DFT results

| compound | symmetry | theory | remark | mixing energy relative to SrSnO3 and PbSnO3 in the I4/mcm structure [meV atom⁻¹] |
|---|---|---|---|---|
| SrPbSn2O6 | I-42m | r2SCAN meta-GGA | doubtful: the cell and its end members may not have kept one structure | -1.750 |